Relaxed structures from a DFT study of N on Te's site at the Cd core of the 30° Shockley partial in CdTe (F-43m)

They can include metastable forms and reference structures, such as a clean host or a free molecule. Learned potentials proposed many of the starting structures, and made any amorphous part.

The defect in the dipole's cell (Cd288NTe287, charge +1), relaxed in r2SCAN:
576
Lattice="24.8616 -22.7179 1.0841 23.4425 22.7179 -1.3517 0 0 18.5481" pbc="T T T"
Cd 17.087 11.797 -0.562
Cd 33.17 11.816 -0.649
Te 17.12 14.651 -0.554
Te 27.877 7.065 -0.458
Cd 22.485 7.998 -0.459
Cd 30.545 8.013 -0.528
Te 22.473 10.843 -0.492
Te 30.509 10.847 -0.544
Cd 25.153 11.791 -0.487
Te 25.171 14.634 -0.453
Cd 19.813 15.577 -0.468
Cd 27.849 15.588 -0.49
Cd 27.964 4.228 -0.352
Te 19.881 18.425 -0.374
Te 27.903 18.43 -0.395
Cd 22.575 19.381 -0.349
Te 30.945 -0.499 -0.113
Cd 31.075 -3.334 0.096
Te 36.544 -4.055 0.244
Te 17.76 -8.058 0.347
Cd 36.559 -6.941 0.338
Cd 14.981 -3.345 0.326
Cd 33.651 0.266 0.353
Cd 12.4 -7.167 0.62
Cd 39.284 -3.295 0.62
Te 12.364 -4.353 0.73
Te 9.72 -8.078 0.758
Cd 7.134 -3.32 0.89
Te 47.601 -0.492 0.895
Cd 44.934 0.461 0.949
Te 39.318 -0.437 0.979
Te 7.276 -0.475 1.066
Cd 4.62 0.506 1.111
Te 4.891 3.335 1.337
Cd 7.593 4.284 1.365
Cd 39.853 4.269 1.367
Te 7.661 7.128 1.441
Te 39.894 7.092 1.428
Cd 10.366 8.038 1.54
Te 13.126 3.21 1.632
Cd 34.53 8.083 1.641
Cd 13.061 11.869 1.619
Cd 36.697 0.47 1.695
Te 37.198 3.273 1.682
Te 15.76 7.085 1.714
Te 34.526 10.902 1.66
Cd 15.775 4.236 1.776
Cd 31.984 4.234 1.842
Te 31.896 7.064 1.782
Cd 18.45 8.01 1.806
Te 26.496 10.85 1.832
Te 18.444 10.86 1.762
Cd 21.13 11.793 1.824
Cd 29.172 11.795 1.783
Te 29.175 14.634 1.824
Te 21.241 3.296 1.911
Te 23.847 7.068 1.866
Cd 26.525 8.011 1.857
Te 21.158 14.64 1.85
Cd 23.842 15.587 1.87
Cd 26.593 19.402 1.936
Te 29.319 3.269 1.956
Cd 23.924 4.228 1.952
Te 23.911 18.432 1.961
Te 18.762 -0.487 2.098
N 34.811 -0.444 2.099
Cd 13.637 0.39 2.121
Cd 21.441 0.464 2.1
Cd 35.02 -2.63 2.239
Te 26.847 -0.494 2.158
Cd 29.517 0.427 2.162
Cd 27.043 -3.326 2.343
Te 24.364 -4.26 2.353
Te 32.558 -4.142 2.394
Cd 18.993 -3.312 2.402
Te 21.726 -19.424 2.54
Cd 24.405 -18.443 2.462
Te 24.482 -15.605 2.539
Cd 27.165 -14.64 2.509
Te 27.197 -11.796 2.518
Cd 29.88 -10.829 2.531
Te 21.774 -8.043 2.53
Te 29.894 -7.979 2.473
Cd 24.449 -7.097 2.466
Cd 32.585 -7.007 2.524
Cd 19.128 -14.666 2.64
Te 35.246 -11.821 2.602
Cd 21.805 -10.879 2.568
Te 37.933 -7.981 2.63
Te 16.356 -4.302 2.606
Te 19.13 -11.834 2.675
Cd 16.415 -7.128 2.672
Cd 40.634 -7.096 2.836
Cd 13.769 -10.91 2.859
Te 13.756 -8.088 2.917
Te 40.679 -4.242 2.923
Cd 43.39 -3.345 3.024
Cd 8.401 -7.12 3.088
Cd 11.094 -3.303 3.07
Te 8.431 -4.287 3.195
Te 43.525 -0.494 3.232
Cd 40.867 0.496 3.227
Te 11.164 -0.483 3.263
Cd 8.561 0.57 3.38
Te 3.335 -0.472 3.451
Cd 0.661 0.476 3.485
Te 41.176 3.297 3.659
Te 8.955 3.368 3.688
Cd 38.58 8.072 3.753
Cd 33.737 0.293 3.872
Cd 11.708 4.252 3.859
Cd 35.842 4.365 3.931
Te 11.701 7.098 3.882
Te 35.898 7.167 3.945
Te 14.401 10.887 3.949
Cd 14.396 8.025 4.024
Cd 33.174 11.825 3.988
Te 33.32 3.165 4.121
Te 17.212 3.314 4.112
Te 19.816 7.091 4.139
Cd 30.55 8.007 4.105
Te 30.516 10.844 4.095
Te 22.479 10.859 4.148
Cd 17.092 11.807 4.074
Te 17.118 14.661 4.075
Cd 27.96 4.229 4.249
Cd 19.893 4.254 4.224
Te 27.878 7.066 4.176
Cd 22.502 8.017 4.182
Cd 25.16 11.801 4.154
Te 25.176 14.644 4.186
Cd 19.811 15.58 4.167
Cd 27.855 15.598 4.15
Te 27.912 18.441 4.246
Te 25.287 3.289 4.281
Te 19.881 18.43 4.252
Cd 22.574 19.383 4.283
Te 22.802 -0.478 4.443
Te 31.001 -0.467 4.425
Te 14.935 -0.508 4.542
Cd 17.553 0.513 4.465
Cd 25.481 0.457 4.458
Te 36.553 -4.04 4.648
Cd 28.421 -18.435 4.749
Te 20.34 -4.255 4.727
Te 28.427 -4.245 4.667
Cd 23.008 -3.308 4.66
Cd 31.104 -3.296 4.68
Te 25.733 -19.404 4.772
Te 28.504 -15.593 4.822
Te 31.226 -11.792 4.849
Cd 25.835 -10.866 4.831
Te 25.815 -8.026 4.783
Te 33.932 -7.985 4.845
Cd 20.426 -7.091 4.846
Cd 28.497 -7.085 4.778
Cd 20.408 -18.447 4.857
Te 20.465 -15.615 4.945
Cd 23.143 -14.653 4.858
Cd 31.195 -14.642 4.851
Te 23.155 -11.816 4.881
Cd 33.918 -10.848 4.919
Cd 36.583 -6.905 4.89
Cd 15.027 -3.311 4.923
Cd 17.796 -10.88 5
Te 17.762 -8.051 4.99
Te 15.123 -11.825 5.166
Cd 12.414 -7.152 5.245
Cd 39.244 -3.372 5.241
Te 12.411 -4.33 5.335
Te 9.732 -8.066 5.394
Cd 7.142 -3.301 5.525
Te 47.583 -0.489 5.511
Cd 44.913 0.468 5.549
Te 39.594 -0.5 5.606
Te 7.364 -0.462 5.744
Cd 12.477 0.393 5.678
Cd 4.687 0.494 5.787
Te 4.904 3.331 5.98
Cd 7.608 4.277 6.016
Cd 39.937 4.356 5.985
Te 7.668 7.122 6.093
Te 39.932 7.165 6.063
Cd 37.212 0.753 6.218
Te 13.02 3.204 6.166
Cd 10.379 8.015 6.224
Cd 13.052 11.881 6.243
Te 37.241 3.514 6.281
Te 15.73 7.016 6.348
Cd 34.532 8.078 6.269
Te 34.529 10.898 6.293
Cd 15.733 4.137 6.385
Cd 31.987 4.176 6.425
Te 31.911 7.024 6.4
Cd 18.412 7.981 6.445
Te 18.429 10.838 6.399
Cd 29.179 11.799 6.418
Te 23.855 7.076 6.506
Cd 26.534 8.013 6.494
Te 26.502 10.853 6.47
Cd 21.115 11.779 6.464
Te 21.148 14.63 6.486
Te 29.181 14.638 6.461
Cd 23.832 15.58 6.508
Te 34.803 -0.491 6.619
Te 21.257 3.301 6.559
Te 29.317 3.277 6.574
Cd 23.938 4.237 6.593
Te 23.899 18.426 6.597
Cd 26.581 19.391 6.573
Cd 29.582 0.452 6.718
Te 18.833 -0.491 6.801
Te 26.893 -0.48 6.765
Cd 21.496 0.474 6.778
Te 24.376 -4.247 6.98
Te 32.513 -4.228 7.019
Cd 18.989 -3.328 7.048
Cd 27.055 -3.313 6.971
Cd 35.229 -3.314 7.021
Cd 24.397 -18.447 7.09
Cd 27.155 -14.65 7.138
Te 29.857 -8.018 7.105
Cd 24.461 -7.085 7.097
Cd 32.54 -7.073 7.146
Te 21.716 -19.421 7.165
Te 24.473 -15.609 7.17
Te 27.18 -11.808 7.151
Te 35.247 -11.836 7.248
Cd 21.825 -10.857 7.203
Cd 29.865 -10.863 7.16
Te 21.783 -8.023 7.163
Te 37.919 -7.969 7.227
Cd 19.172 -14.628 7.276
Te 19.149 -11.804 7.312
Cd 16.412 -7.104 7.309
Te 16.341 -4.28 7.253
Cd 13.768 -10.896 7.492
Cd 40.627 -7.118 7.475
Te 40.685 -4.259 7.544
Te 13.753 -8.073 7.555
Cd 8.408 -7.112 7.724
Cd 43.399 -3.352 7.657
Cd 11.125 -3.346 7.671
Te 8.444 -4.278 7.829
Te 43.611 -0.506 7.89
Cd 40.99 0.519 7.911
Te 11.39 -0.562 8.046
Te 3.292 -0.481 8.062
Cd 0.626 0.481 8.103
Cd 8.702 0.496 8.098
Te 8.97 3.314 8.338
Te 41.19 3.323 8.293
Cd 38.588 8.092 8.392
Cd 11.735 4.101 8.528
Te 11.715 6.993 8.537
Cd 35.864 4.397 8.617
Te 35.901 7.198 8.591
Cd 14.38 8.01 8.645
Te 14.388 10.875 8.572
Cd 33.173 11.813 8.622
Cd 30.565 7.989 8.721
Te 30.518 10.828 8.724
Cd 17.081 11.794 8.708
Te 17.113 14.65 8.712
Te 17.154 3.283 8.754
Te 33.293 3.294 8.812
Te 19.799 7.063 8.77
Te 27.888 7.063 8.811
Cd 22.485 8 8.818
Te 22.471 10.846 8.784
Cd 25.153 11.791 8.79
Te 25.168 14.635 8.823
Cd 19.808 15.574 8.803
Cd 27.848 15.586 8.788
Te 25.306 3.288 8.916
Cd 19.852 4.216 8.853
Cd 27.975 4.229 8.893
Te 19.878 18.424 8.893
Te 27.899 18.429 8.882
Cd 22.573 19.379 8.924
Te 14.685 -0.597 9.027
Cd 17.369 0.461 9.039
Cd 33.504 0.477 8.997
Te 22.861 -0.479 9.094
Te 30.87 -0.511 9.096
Cd 25.54 0.458 9.082
Te 28.42 -4.257 9.3
Cd 23.023 -3.313 9.295
Cd 31.113 -3.349 9.323
Te 25.721 -19.404 9.405
Cd 28.409 -18.439 9.378
Te 25.807 -8.029 9.421
Cd 28.489 -7.098 9.417
Te 20.355 -4.254 9.368
Te 36.611 -4.168 9.422
Cd 20.43 -18.441 9.498
Te 28.489 -15.598 9.455
Cd 23.155 -14.652 9.498
Cd 31.175 -14.643 9.483
Te 23.157 -11.815 9.519
Te 31.212 -11.799 9.485
Cd 25.837 -10.869 9.471
Cd 33.904 -10.86 9.55
Te 33.911 -8.006 9.479
Cd 20.433 -7.088 9.485
Te 20.477 -15.609 9.586
Cd 17.802 -10.87 9.636
Te 17.766 -8.043 9.62
Cd 36.596 -7.045 9.558
Cd 14.981 -3.342 9.6
Te 15.126 -11.807 9.801
Cd 12.401 -7.167 9.893
Cd 39.321 -3.374 9.874
Te 9.722 -8.08 10.031
Te 12.365 -4.353 10.003
Cd 7.132 -3.322 10.166
Te 39.599 -0.5 10.223
Te 47.623 -0.495 10.169
Cd 44.964 0.468 10.223
Te 7.271 -0.477 10.34
Cd 4.612 0.502 10.386
Te 4.885 3.331 10.611
Cd 7.588 4.276 10.639
Cd 39.948 4.362 10.63
Te 7.656 7.119 10.715
Te 39.929 7.169 10.702
Cd 10.362 8.026 10.813
Cd 37.22 0.746 10.856
Te 13.124 3.211 10.905
Te 37.249 3.505 10.936
Cd 34.538 8.093 10.925
Te 34.53 10.91 10.937
Cd 13.061 11.836 10.892
Cd 15.772 4.242 11.05
Te 15.753 7.092 10.989
Te 18.435 10.863 11.037
Cd 31.955 4.246 11.141
Te 23.855 7.066 11.138
Te 31.902 7.075 11.061
Cd 18.446 8.012 11.08
Cd 26.535 8.005 11.129
Te 26.502 10.845 11.105
Cd 21.124 11.794 11.099
Cd 29.182 11.781 11.052
Te 21.149 14.642 11.126
Te 29.178 14.622 11.095
Cd 23.835 15.587 11.145
Te 21.25 3.298 11.185
Te 29.311 3.277 11.23
Cd 23.936 4.225 11.224
Te 23.903 18.432 11.239
Cd 26.587 19.4 11.212
Te 18.775 -0.481 11.372
Te 26.866 -0.491 11.431
Te 34.827 -0.483 11.427
Cd 13.634 0.39 11.396
Cd 21.458 0.465 11.374
Cd 29.535 0.45 11.418
Te 24.374 -4.252 11.624
Cd 27.055 -3.325 11.61
Cd 24.406 -18.449 11.736
Te 29.849 -8.027 11.746
Cd 24.456 -7.088 11.738
Te 32.486 -4.252 11.677
Cd 18.996 -3.307 11.675
Cd 35.177 -3.337 11.71
Te 21.724 -19.419 11.812
Te 24.477 -15.611 11.813
Cd 27.16 -14.656 11.782
Te 27.178 -11.814 11.791
Cd 21.823 -10.861 11.841
Cd 29.862 -10.872 11.804
Te 21.78 -8.028 11.803
Cd 32.539 -7.106 11.795
Cd 19.172 -14.627 11.913
Te 19.145 -11.803 11.95
Te 35.24 -11.835 11.876
Te 37.932 -8.015 11.904
Cd 16.419 -7.122 11.946
Te 16.359 -4.296 11.88
Cd 13.773 -10.902 12.136
Cd 40.634 -7.132 12.118
Te 13.759 -8.081 12.192
Te 40.691 -4.271 12.202
Cd 43.405 -3.36 12.303
Cd 11.093 -3.306 12.344
Cd 8.402 -7.125 12.363
Te 8.43 -4.292 12.469
Te 11.163 -0.485 12.54
Te 43.599 -0.512 12.527
Cd 40.978 0.512 12.556
Te 3.332 -0.474 12.732
Cd 8.559 0.567 12.653
Cd 0.656 0.472 12.775
Te 41.183 3.316 12.937
Te 8.953 3.366 12.962
Cd 38.588 8.084 13.041
Cd 11.705 4.251 13.133
Te 11.697 7.097 13.158
Te 35.902 7.186 13.235
Te 14.391 10.891 13.241
Cd 35.865 4.384 13.287
Cd 14.391 8.027 13.304
Cd 33.178 11.821 13.271
Te 17.212 3.317 13.383
Te 19.815 7.092 13.41
Cd 30.557 8 13.397
Te 30.52 10.838 13.372
Te 22.478 10.858 13.418
Cd 17.086 11.801 13.355
Cd 25.16 11.798 13.424
Te 17.11 14.656 13.366
Cd 19.806 15.575 13.449
Cd 27.855 15.594 13.418
Te 33.289 3.293 13.482
Cd 27.966 4.227 13.549
Cd 19.895 4.254 13.494
Te 27.884 7.063 13.453
Cd 22.503 8.016 13.452
Te 25.176 14.641 13.457
Te 19.872 18.425 13.545
Te 27.911 18.438 13.518
Te 25.295 3.286 13.558
Cd 22.568 19.379 13.565
Te 22.82 -0.475 13.718
Cd 17.554 0.514 13.734
Cd 25.505 0.454 13.741
Te 14.936 -0.505 13.816
Te 30.88 -0.511 13.763
Cd 33.511 0.487 13.827
Te 28.415 -4.259 13.943
Cd 23.011 -3.306 13.932
Cd 28.415 -18.445 14.026
Te 20.343 -4.252 14
Cd 31.105 -3.35 13.996
Te 25.726 -19.408 14.052
Cd 20.425 -18.445 14.142
Te 28.496 -15.603 14.099
Cd 23.149 -14.655 14.136
Cd 31.189 -14.661 14.129
Te 31.213 -11.813 14.126
Cd 25.832 -10.872 14.109
Te 25.803 -8.033 14.06
Te 33.908 -8.026 14.127
Cd 20.43 -7.088 14.122
Cd 28.484 -7.099 14.058
Te 36.604 -4.18 14.075
Te 20.471 -15.613 14.224
Te 23.153 -11.818 14.158
Cd 33.908 -10.887 14.199
Cd 36.587 -7.055 14.213
Cd 15.028 -3.309 14.198
Cd 17.8 -10.873 14.278
Te 17.764 -8.045 14.265
Te 15.126 -11.814 14.445
Cd 12.415 -7.153 14.522
Cd 39.313 -3.374 14.526
Te 12.412 -4.331 14.61
Te 9.734 -8.069 14.671
Cd 7.141 -3.303 14.798
Te 47.581 -0.493 14.805
Te 39.576 -0.505 14.858
Cd 44.911 0.461 14.881
Te 7.364 -0.463 15.019
Cd 12.477 0.394 14.953
Cd 4.687 0.492 15.064
Te 4.904 3.329 15.257
Cd 7.607 4.275 15.292
Cd 39.932 4.339 15.282
Te 39.928 7.149 15.345
Te 13.02 3.205 15.44
Te 7.667 7.119 15.373
Cd 37.203 0.731 15.546
Cd 10.378 8.012 15.504
Cd 13.049 11.882 15.548
Te 37.236 3.493 15.604
Te 15.729 7.016 15.624
Cd 34.536 8.068 15.576
Te 34.531 10.89 15.578
Cd 15.733 4.137 15.657
Te 31.904 7.042 15.715
Cd 18.412 7.979 15.718
Te 18.43 10.836 15.675
Te 26.501 10.852 15.741
Cd 21.116 11.776 15.737
Cd 29.176 11.801 15.689
Te 29.181 14.64 15.731
Te 21.256 3.299 15.829
Cd 31.979 4.203 15.849
Te 23.854 7.074 15.776
Cd 26.532 8.012 15.77
Te 21.15 14.626 15.762
Cd 23.834 15.577 15.78
Cd 26.582 19.389 15.845
Te 29.313 3.278 15.879
Cd 23.936 4.236 15.867
Te 23.901 18.423 15.873
Cd 21.495 0.471 16.046
Te 18.832 -0.493 16.07
Te 26.886 -0.482 16.072
Cd 29.572 0.456 16.097
Cd 27.044 -3.316 16.247
Te 34.828 -0.465 16.229
Te 24.367 -4.252 16.255
Te 32.492 -4.237 16.329
Cd 18.99 -3.331 16.321
Cd 24.394 -18.451 16.374
Cd 27.151 -14.654 16.415
Te 27.175 -11.813 16.429
Cd 29.86 -10.869 16.437
Te 21.779 -8.029 16.44
Te 29.847 -8.025 16.382
Cd 24.457 -7.09 16.378
Cd 32.53 -7.082 16.427
Cd 35.198 -3.311 16.365
Te 21.712 -19.426 16.457
Te 24.469 -15.613 16.451
Te 35.245 -11.84 16.534
Cd 21.821 -10.863 16.481
Te 16.341 -4.282 16.527
Cd 19.167 -14.637 16.554
Te 19.145 -11.812 16.588
Te 37.909 -7.967 16.584
Cd 16.412 -7.106 16.586
Cd 13.767 -10.899 16.776
Te 13.752 -8.077 16.832
Cd 40.623 -7.115 16.767
Te 40.669 -4.256 16.863
Cd 43.386 -3.353 16.949
Cd 11.125 -3.346 16.945
Cd 8.408 -7.111 16.998
Te 8.444 -4.277 17.101
Te 43.532 -0.504 17.188
Te 11.393 -0.563 17.322
Te 3.294 -0.483 17.341
Cd 40.876 0.477 17.255
Cd 0.629 0.48 17.391
Cd 8.706 0.497 17.372
Te 8.973 3.315 17.614
Te 41.169 3.287 17.587
Cd 38.567 8.058 17.677
Cd 11.737 4.102 17.803
Te 11.718 6.994 17.816
Te 35.892 7.129 17.879
Cd 14.383 8.009 17.925
Te 14.395 10.873 17.863
Te 17.153 3.28 18.024
Cd 35.813 4.318 17.982
Te 19.799 7.059 18.041
Te 33.293 3.115 18.141
Cd 19.85 4.213 18.124
Te 25.293 3.29 18.195
Te 14.685 -0.6 18.299
Cd 17.369 0.458 18.307
Te 22.841 -0.486 18.371
Cd 25.51 0.461 18.371
Te 20.349 -4.264 18.643
Te 28.399 -4.261 18.577
Cd 23.016 -3.319 18.572
Te 25.725 -19.404 18.684
Cd 28.412 -18.434 18.654
Te 28.492 -15.593 18.732
Te 25.807 -8.033 18.7
Cd 28.49 -7.1 18.701
Cd 20.407 -18.456 18.786
Cd 23.142 -14.66 18.777
Cd 31.177 -14.633 18.761
Te 23.152 -11.822 18.796
Te 31.215 -11.787 18.763
Cd 25.832 -10.873 18.75
Cd 33.905 -10.842 18.831
Te 33.909 -7.985 18.76
Cd 20.426 -7.098 18.762
Te 20.463 -15.623 18.865
Cd 17.79 -10.887 18.914
Te 15.117 -11.838 19.078
